Simulation summary

Q: What does r²SCAN+rVV10 with HSE06 band edges give for P42/mnm TiO2(100) on R-3m Ba2PCl(10-14)?
A: The valence-band offset (film minus the substrate) is -1.98 eV and the conduction-band offset (film minus the substrate) is -0.42 eV.

Task: estimate the r²SCAN+rVV10 result for Fm-3m ZrO2(110) on P21/c La2SiO5(10-1).
Answer: interface separation energy 1.93 J/m^2, shortest interfacial contact distance 2.03 Å and interface dipole barrier -0.29 eV

Q: What does r²SCAN+rVV10 give for TiNiSn(110) covered by MgF$_{2}$(110)?
A: The interface separation energy is 0.64 J/m^2, the shortest interfacial contact distance is 2.10 Å and the interface dipole barrier is 0.41 eV.

Task: estimate the r²SCAN+rVV10 result for rhombohedral InSe(0001) covered by Tm$_{2}$O$_{2}$S(0001).
Answer: interface separation energy 0.28 J/m^2, shortest interfacial contact distance 3.17 Å and interface dipole barrier 0.01 eV

Task: estimate the r²SCAN+rVV10 with HSE06 band edges result for BaWO$_{4}$(101) with a SnO$_{2}$(101) overlayer.
Answer: valence-band offset (film minus the substrate) 0.26 eV and conduction-band offset (film minus the substrate) -3.10 eV

Q: What does r²SCAN with HSE06 band edges give for a HfSn/6H-SiC(0001) stack (remark: this method failed its lab check)?
A: The n-type Schottky barrier height is 0.62 eV and the p-type Schottky barrier height is 2.28 eV.

Q: What does HSE06 with spin–orbit coupling give for the Ge$_{0.09375}$Si$_{0.90625}$/Ge$_{0.375}$Si$_{0.625}$ heterojunction on Si(001)?
A: The conduction-band offset (second layer minus the first layer) is 0.101 eV, the valence-band offset (first layer minus the second layer) is -0.291 eV, the calculated E$_{g}$(first layer) is 1.046 eV and the calculated E$_{g}$(second layer) is 0.856 eV.

Q: What does r²SCAN+rVV10 give for hexagonal Si$_{3}$N$_{4}$(0001) covered by TiSi(001) (remark: this method failed a lab check: work of separation)?
A: The interface separation energy is 2.90 J/m^2.